| crystal | symmetry | system | theory | photon energy at which the absorption coefficient reaches 1 μm⁻¹ with spin-orbit coupling [eV] |
|---|---|---|---|---|
| MgHgTe₂ | R3m, No. 160 | gap: HSE06, wavelength: 589, thickness: 500 | r²SCAN with spin-orbit coupling, by independent particles and with the shift to HSE06's gap, where absorption reaches 1 per μm | 0.88 |